Calculated properties

reaction Hf(N(CH3)2)3(NH2)(Cp)* → Hf(N(CH3)2)2(NH2)(Cp)* + N(CH3)2* on Hf/N-terminated HfN(100) / rev-vdW-DF2 / transition-state Hf–N bond length for the bond being broken 3.85 Å / absolute value of the transition-state imaginary frequency, frozen slab 140 1/cm / total net Bader charge of the adsorbed species in the TS geometry -1.23 e / zero-point energy correction to the forward activation energy -0.06 eV
cleavage of SiH3Cl* into SiH3* + Cl* on a NbSi2(10-12) slab terminated by Si and pre-covered by 7.8 CH3O per nm², 1.53 nm² cell / RPBE//rev-vdW-DF2 (remark: the saddle has no imaginary mode on a rigid slab; the surface itself rearranges; the layer rearranges into a higher form than its reference, and a lower one may exist; the barrier may be too low, as DFT didn't follow the whole path) / TS energy vs. gas-phase reactant 3.06 eV
cleavage of SiCl4* into SiCl3* + Cl* on a TaSi2(10-12) slab terminated by Si and pre-covered by 6.5 CH3 per nm², 1.53 nm² cell / harmonic transition-state theory on optB88-vdW//rev-vdW-DF2 (remark: the same calculation in rev-vdW-DF2 missed its lab check on clean surfaces' barriers; the surface itself rearranges; the barrier may be too low, as DFT didn't follow the whole path; may be too fast, as any rise to the separated fragments isn't counted) / 200 °C forward rate constant, log10(k/s⁻¹) 6.3 / 300 °C forward rate constant, log10(k/s⁻¹) 7.5 / 400 °C forward rate constant, log10(k/s⁻¹) 8.4 / log10 of the probability of reaction per impinging gas molecule at 300 °C, provided the layer does not block it -4.3
C [Fd-3m], Al on C's site next to a vacancy of C, net spin 1 μB at charge 0 and 2 μB at charge -1 / DFT (r2SCAN) (remark: this method missed its lab check) / charge-state transition level (0/-1) referenced to the VBM 1.01 eV / charge-state transition level (0/-1) under the CBM 3.35 eV